Simulation summary

rock-salt PbSe, Mo(i) center; r²SCAN+rVV10; shortest Mo–Se bond length, q = +4 2.47 angstrom; shortest Mo–Se bond length, q = +3 2.55 angstrom; shortest Mo–Se bond length, q = +2 2.58 angstrom
cubic Mg1 Se8 Zn7 [F-43m, No. 216], Mo(Zn) center, an ordered alloy, on the 4b site with 4 Se neighbours at a mean 2.47 Å; DD-RSH-CAM; shortest Mo–Se bond length, q = +2 2.44 angstrom; off-centre displacement of the Mo atom at charge +2 0.04 angstrom; shortest Mo–Se bond length, q = +1 2.48 angstrom; off-centre displacement of the Mo atom at charge +1 0.12 angstrom; shortest Mo–Se bond length, q = 0 2.54 angstrom; off-centre displacement of the Mo atom at charge 0 0.05 angstrom